Calculated properties

Crystal	System	Theory	Remark	Result
transition state for diffusion of O into the Mo/Si-terminated tetragonal MoSi2(110) surface	5.6 oxygen atoms per square nanometre adsorbed (3 per cell), the most weakly bound one between its most stable site up to 2.15 Å deep and its most stable site 2.15 to 4.3 Å deep, the others staying on the surface	rev-vdW-DF2	-	maximum host-atom displacement induced by all O atoms in the cell 0.58 Å; energy cost of the host-lattice distortion caused by all O atoms in the cell together 2.51 eV
interstitial F in the Rh(100) subsurface	least strongly bound atom of the F adlayer (10.4 nm⁻², 6 per cell), lowest-energy site at a depth of up to 2.15 Å, other adatoms remaining on the surface	rev-vdW-DF2	metastable, as a structure with another adatom moved lies lower	maximum host-atom displacement induced by all F atoms in the cell 0.94 Å; energy cost of the host-lattice distortion caused by all F atoms in the cell together 3.25 eV